DFT results

ZrCo2 (Fd-3m) by DFT (PBE) => density of states within about 0.4 eV of the Fermi level 1.241 states/eV per atom
TaCuAl10 (P-1), neutral Al vacancy (next to 10 Al, 1 Cu and 1 Ta), 36-atom cell by DFT (PBEsol) => density of states within about 0.4 eV of the Fermi level 0.387 states/eV per atom
orthorhombic copper(II) telluride, Bi(Te) defect, Bi doping level: 25% by r2SCAN+rVV10 => density of states within about 0.4 eV of the Fermi level 0.340 states/eV per atom
ThGeTe (I4/mmm), Sn substituting for Ge, 25% Sn by rev-vdW-DF2 (remark: doubtful) => density of states within about 0.4 eV of the Fermi level 0.261 states/eV per atom
CrMoN2 (P63/mmc), Ti substituting for Mo, 12.5% Ti by DFT (PBEsol) => density of states within about 0.4 eV of the Fermi level 0.576 states/eV per atom
Ni3Ag3Al2 (Pmm2) by DFT (PBEsol) => density of states within about 0.4 eV of the Fermi level 0.603 states/eV per atom
Ti4Ge2Ni3Si3 (C2) by DFT (PBEsol) => density of states within about 0.4 eV of the Fermi level 0.776 states/eV per atom
silver indium ditelluride (R3m) by DFT (PBEsol) => density of states within about 0.4 eV of the Fermi level 0.225 states/eV per atom
vanadium(III) oxide chloride, atomically thin sheet by DFT (PBEsol) => density of states within about 0.4 eV of the Fermi level 0.740 states/eV per atom, spin polarisation near the Fermi level 97.92 %, largest spin moment on one atom 1.849 μB
Hf3Zr3C2N2 (P1) by DFT-LDA => density of states within about 0.4 eV of the Fermi level 0.507 states/eV per atom
VNbCN (R3m) by DFT (PBE) => density of states within about 0.4 eV of the Fermi level 0.472 states/eV per atom
Mg2ScTa (Pmm2) by DFT (PBEsol) => density of states within about 0.4 eV of the Fermi level 0.949 states/eV per atom
InGaSb2 (Cm) by DFT (r2SCAN) => density of states within about 0.4 eV of the Fermi level 0.364 states/eV per atom
Li2RuSb2 (Cmcm), Sn(Sb) defect, Sn doping level: 25% by SCAN => density of states within about 0.4 eV of the Fermi level 0.497 states/eV per atom
tungsten mononitride (P3m1), V(N)^{0} defect, 36-atom supercell at +1% (0001) epitaxial strain by SCAN => density of states within about 0.4 eV of the Fermi level 0.445 states/eV per atom
ordered Hf0.75Zr0.25N (Pmmm) by DFT (PBEsol) => density of states within about 0.4 eV of the Fermi level 0.296 states/eV per atom, shear modulus (Hill average) 172.7 GPa, Young's modulus (Hill average) 431.3 GPa, Poisson's ratio (Hill average) 0.249
NbMo3Se8 (Imm2) by optB88-vdW (remark: doubtful: the average over energy may be far from the value at the Fermi level itself, and can even change the other way) => density of states within about 0.4 eV of the Fermi level 0.282 states/eV per atom
TaWMoSi6 (Fmm2), V(Si)^{0} defect (next to 3 Mo, 5 Si, 1 Ta and 1 W), periodic cell with 27 atoms by rSCAN (remark: doubtful: the average over energy may be far from the value at the Fermi level itself, and can even change the other way) => density of states within about 0.4 eV of the Fermi level 0.326 states/eV per atom
B2 LaMg (Pm-3m) by DFT (PBEsol) => density of states within about 0.4 eV of the Fermi level 1.036 states/eV per atom
yttrium monoselenide (I4/mmm), biaxially strained by -2% in the (001) plane by DFT (PBEsol) => density of states within about 0.4 eV of the Fermi level 0.477 states/eV per atom
W2Ta2S3Te3Se2 (P3m1), Bi substituting for Ta (6-fold site), 25% Bi by DFT (r2SCAN) => density of states within about 0.4 eV of the Fermi level 0.428 states/eV per atom
cubic zirconium mononitride, B(N) defect, B doping level: 25% by DFT (r2SCAN) => density of states within about 0.4 eV of the Fermi level 0.286 states/eV per atom
YGa2 (P6/mmm), Sn(Ga) defect, Sn doping level: 25% by DFT (PBE) => density of states within about 0.4 eV of the Fermi level 0.355 states/eV per atom
1T-tantalum(IV) selenide, biaxially strained by -3% in the (0001) plane by DFT-LDA => density of states within about 0.4 eV of the Fermi level 0.436 states/eV per atom